DFT results

Crystal, Symmetry, System, Functional, Mean atomic volume [Å³ per atom]
Ga3Al2As5, I-4m2, -1.5% uniaxial strain along [100], DFT (PBEsol), 22.6